DFT results

Zr2RuGe (P21/m) by GGA-PBEsol → bulk modulus 144 GPa
F8 Si1 Sr2 (C2/m), +1% strain applied along the [001] axis by r²SCAN → lowest optical phonon at the zone centre (negative if imaginary) 76.81 cm⁻¹